Crystal; Space group; Theory; Result
Sr4HgTl3 intermetallic; I4/mmm; r2SCAN; N(EF) including spin-orbit coupling 0.67 per eV per atom
Mn2Pd2Au intermetallic; C2/m; r2SCAN; N(EF) including spin-orbit coupling 0.31 per eV per atom
MnNi2Pt6 intermetallic; C2/m; r2SCAN; "N(EF) including spin-orbit coupling 0.73 per eV per atom; E_coh (SOC) 5.05 eV per atom"
Mg6PtAu2 intermetallic; Immm; r2SCAN; N(EF) including spin-orbit coupling 0.41 per eV per atom
Hf2V4Si3C3; C2/c; r2SCAN; "N(EF) including spin-orbit coupling 0.56 per eV per atom; E_coh (SOC) 6.31 eV per atom"
Hf6Sn2P (hafnium tin phosphide); P-62m; r2SCAN; N(EF) including spin-orbit coupling 0.36 per eV per atom
ScNiPtSn intermetallic; F-43m; r2SCAN; N(EF) including spin-orbit coupling 0.53 per eV per atom
Pd2Pt8Zn intermetallic; C2/m; r2SCAN; N(EF) including spin-orbit coupling 1.13 per eV per atom
LaSn intermetallic; Cmcm; r2SCAN; N(EF) including spin-orbit coupling 0.73 per eV per atom
CaCuBi intermetallic; P63/mmc; r²SCAN+rVV10; N(EF) including spin-orbit coupling 0.06 per eV per atom
Ta6MnIn intermetallic; Pm-3; r2SCAN; N(EF) including spin-orbit coupling 0.64 per eV per atom
Ta3SiC; Cmcm; r2SCAN; "N(EF) including spin-orbit coupling 0.42 per eV per atom; E_coh (SOC) 7.65 eV per atom"
PuSbOSe2; P4/nmm; r²SCAN+rVV10; N(EF) including spin-orbit coupling 0.66 per eV per atom
MgHfRuRh intermetallic; F-43m; r2SCAN; "N(EF) including spin-orbit coupling 0.56 per eV per atom; E_coh (SOC) 5.43 eV per atom"
Ti5Zn2Sn intermetallic; I4/mmm; r2SCAN; N(EF) including spin-orbit coupling 0.64 per eV per atom
Tl2PaSn2S6 (thallium protactinium tin sulfide); C2/m; r²SCAN+rVV10; N(EF) including spin-orbit coupling 0.46 per eV per atom
HfCo6Zn6 intermetallic; Immm; r2SCAN; "N(EF) including spin-orbit coupling 0.43 per eV per atom; E_coh (SOC) 3.38 eV per atom"
LiCaPb intermetallic; P-6m2; r2SCAN; N(EF) including spin-orbit coupling 0.31 per eV per atom
LiTl2MnCl6 (lithium thallium manganese chloride); P-3m1; r²SCAN+U+rVV10; N(EF) including spin-orbit coupling 0.27 per eV per atom
Y5Bi3; Pnma; r²SCAN+rVV10; N(EF) including spin-orbit coupling 0.45 per eV per atom
ZrTiTe3 (zirconium titanium telluride); Cmc21; r²SCAN+rVV10; N(EF) including spin-orbit coupling 0.18 per eV per atom
SrZn2GaSn intermetallic; I4mm; r2SCAN; N(EF) including spin-orbit coupling 0.23 per eV per atom
Zr2PdPtCu2In2; P-4m2; r2SCAN; N(EF) including spin-orbit coupling 0.38 per eV per atom
Rh3Pt intermetallic; C2/m; r2SCAN; "N(EF) including spin-orbit coupling 1.38 per eV per atom; E_coh (SOC) 5.25 eV per atom"
LaAuZnGa2 intermetallic; I-4m2; r2SCAN; N(EF) including spin-orbit coupling 0.34 per eV per atom
Sc4Bi3 intermetallic; I-43d; r²SCAN+rVV10; N(EF) including spin-orbit coupling 0.33 per eV per atom
HoInTe2 (holmium indium telluride); R-3m; r²SCAN+rVV10; N(EF) including spin-orbit coupling 0.02 per eV per atom
Sr2AuZnN (strontium gold zinc nitride); P21/m; r2SCAN; N(EF) including spin-orbit coupling 0.36 per eV per atom
BaAuGa3 intermetallic; Cmcm; r2SCAN; N(EF) including spin-orbit coupling 0.35 per eV per atom
Ti2MoIr; Fm-3m; r2SCAN; N(EF) including spin-orbit coupling 0.90 per eV per atom
La2NiPt; Amm2; r2SCAN; "N(EF) including spin-orbit coupling 0.74 per eV per atom; E_coh (SOC) 5.10 eV per atom"
KIrGe; P4/nmm; r2SCAN; N(EF) including spin-orbit coupling 0.16 per eV per atom